Computed values

## Tl2SnCl4F2 (C2/m, #12)
hybrid DFT (HSE06) results
calculated band gap: 3.98 eV

## Ba2NiSi3 (10-10) (P-62m, #189), no spin
DFT (r2SCAN) results
surface energy σ: 0.62 J/m2

## Ce2BiN2 (I4/mmm, #139)
DFT (r2SCAN) results
magnetic moment per atom: 0.00 μB per atom

## sodium orthothioborate (C2/c, #15)
r2SCAN+rVV10 results
crystal density: 2.09 g/cm³
signed distance to the hull of all other phases (positive above): -67 meV/atom
atomisation energy per atom: 3.83 eV/atom

## NaCl-type neptunium mononitride (100)
RPBE results
RPBE energy of H2 fragments coadsorbed on neighboring sites: 0.60 eV

## NaLiPtSn (110) (F-43m, #216)
DFT (r2SCAN) results
work function: 2.77 eV

## NaBaSb (P-62m, #189)
DFT (r2SCAN) results
magnetic moment per atom: 0.00 μB per atom

## Y2Ni2I (R-3m, #166)
r2SCAN+rVV10 results
cell volume per atom: 23.0 Å^3/atom